[r²SCAN] tetragonal intermetallic CrCoPt2 (101) surface [P4/mmm, #123]: γ_surf = 2.23 J/m2
[optB86b-vdW] trigonal Pt17GeO36 [P-3m1, #164]: theoretical density = 10.39 g/cm³, energy relative to the most stable decomposition products = 49 meV atom⁻¹